According to MACE-MPA-0 (machine-learned potential), Ba2Ca2Sn2As3P (space group Cm) has a transverse speed of sound in a polycrystal of 1.906 km/s and an elastic Debye temperature of 202.9 K.

At the HISS level, TaWRu6 (space group P4/mmm) shows a density of states within about 0.4 eV of the Fermi level of 0.762 states/eV per atom.

According to LDA, In2Al3P4Sb (space group R3m) (remark: doubtful: it includes the strain energy of another functional's geometry) has a formation energy of -0.30 eV/atom.

According to r²SCAN+D3(BJ), an ultrathin sheet of beta-InSe (space group P63/mmc) (thickness of 2 layers) has a mean electron effective mass of 0.17 m_e.

At the PET-OMAD-S (machine-learned potential) level, a neutral Ti vacancy (next to 6 N) in Ti3TaC2N2 (space group R-3m) (32-atom cell, from the pure elements) shows a formation energy of 4.39 eV.

At the PBEsol level, Sc2PdCuAl4 (space group Amm2) (remark: without LO-TO splitting) shows a highest zone-center phonon frequency of 381 cm-1.

At the HSE06 level, Ti substituting for Hf in HfRuNiZn (space group Pmmm) (12.5% Ti) shows a density of states within about 0.4 eV of the Fermi level of 0.175 states/eV per atom.

According to r2SCAN, MnAl2 (space group Cmcm) has a net spin moment of the cell of 28.33 μB and a largest spin moment on one atom of 2.741 μB.

At the PBEsol level, BaPbTa2O6 (space group P4/mmm) shows a density of states within about 0.4 eV of the Fermi level of 0.338 states/eV per atom.

At the HSE06 level, the (10-11) surface of MgPt3Ga3 (space group R-3) (11.0 Å film) shows a work function of 4.51 eV.

According to GW (G₀W₀@HSE06), Ca2Ti2S3O3 (space group Fmm2) has a theoretical band gap of 2.28 eV.

According to PBEsol, Pt5In2Ga (space group Pbam) has a density of states within about 0.4 eV of the Fermi level of 0.320 states/eV per atom, a shear modulus (Hill average) of 35.17 GPa, a Young's modulus (Hill average) of 99.54 GPa, a highest zone-centre vibration of the computed cell of 212.5 cm⁻¹, an energy of mixing from Pt5Ga3 and Pt5In3 in the Pbam structure of -3.135 meV/atom and a Poisson's ratio (Hill average) of 0.415.

At the BEEF-vdW level, Y4RuCu3 (space group P4/mmm) shows a density of states within about 0.2 eV of the Fermi level of 0.689 states/eV per atom.

At the r²SCAN+D3(BJ)-ATM level, the (110) face of CaAg2In (space group Fm-3m) (4.9 Å thick film) shows a theoretical band gap of 0.00 eV.

At the r²SCAN+SOC level, CaPt2Ga2 (space group P4/nmm) shows a density of states within about 0.4 eV of the Fermi level of 0.398 states/eV per atom.

At the rev-vdW-DF2 level, V(Sn) (q = 0) (site 1 of 3) in Zr2Sn3S3Se7 (space group P1) (30-site supercell, all Δμ = 0 relative to the elemental phases) (remark: doubtful: it includes the strain energy of another functional's geometry) shows a formation energy of 3.53 eV.

According to OFR2, Pb substituting for W in W2B (space group I4/mcm) (25% Pb) has a density of states within about 0.4 eV of the Fermi level of 0.467 states/eV per atom.

At the r²SCAN+D3(BJ)-ATM level, In(Te) (q = 0) (site 1 of 3) in ordered In0.6Ga0.4Te (space group C2/m) (30-site supercell) shows a density of states within about 0.4 eV of the Fermi level of 0.331 states/eV per atom.

According to optB88-vdW, Hg3SeTe2 (space group Cm) has a volume of 34.5 Å³/atom.

At the HSE06 level, H substituting for O (site 2 of 3) in BaSrAl4O8 (space group Imm2) (3.12% H) shows a theoretical widest gap near the Fermi level of 5.907 eV and a theoretical gap between filled and empty levels of 0.000 eV.

At the PBEsol level, the (010) face of BaIn4Sb2 (space group C2/m) (5.1 Å thick film) shows a work function of 3.81 eV.

At the LDA level, the (10-10) face of Cu5In (space group P-62m) (11.9 Å thick film) (remark: doubtful: it includes the strain energy of another functional's geometry) shows a surface energy of 2.20 J/m2.

At the HSE06 level, Sr substituting for W in hexagonal WSi2 (space group P6222) (1 in 9) shows a theoretical gap between filled and empty levels of 0.000 eV.

According to SOGGA11, Al substituting for In (site 1 of 3) in Rh4NiIn5 (space group P4/mmm) (1 in 20) (remark: doubtful: it includes the strain energy of another functional's geometry) has a substitution energy of -0.96 eV.

According to PBEsol, RhCu2In (space group I-4m2) has a density of states within about 0.2 eV of the Fermi level of 0.345 states/eV per atom, a mean Fermi velocity of 7.391 10⁵ m/s, a shear modulus (Hill average) of 48.09 GPa, a Young's modulus (Hill average) of 131.5 GPa, an elastic constant C11 of 196.5 GPa and an elastic constant C12 of 142.3 GPa.

According to PBEsol, the (11-20) face of ordered BaS0.25Se0.75 (space group R-3m) (9.2 Å thick film) has an ionization energy of 3.95 eV.

At the HISS level, V(Ru) (q = 0) (next to 6 Ru, 1 Sb and 7 Ti) in Ti5Ru6Sb (space group Immm) (24-site supercell) (remark: doubtful: the average over energy may be far from the value at the Fermi level itself, and can even change the other way) shows a density of states within about 0.4 eV of the Fermi level of 0.045 states/eV per atom.

At the TPSS level, the (10-10) face of KBiS2 (space group P-3m1) (3.5 Å thick film) (remark: doubtful: it includes the strain energy of another functional's geometry) shows a surface energy of 0.47 J/m2.

According to PBEsol, the (001) surface of Rb2HgGeSe4 (space group I-42m) (6.9 Å film) has a work function of 5.45 eV.

At the rev-vdW-DF2 level, MgHfNi2Bi2 (space group I-42d) (remark: doubtful: it includes the strain energy of another functional's geometry) shows a formation energy of -0.33 eV/atom.

At the r2SCAN level, a slab model of the (111) surface of Mn3Rh (approx. thickness 8 Å, Fe instead of the outermost Mn) (remark: doubtful: the cells may be in different spin or electronic states, so their differences needn't come from the stated change) shows a density of states within about 0.2 eV of the Fermi level of 1.250 states/eV per atom.

At the HSE06 level, a neutral Pd interstitial in LuPdAs (space group P31m) (27-atom cell) shows a theoretical gap between filled and empty levels of 0.000 eV.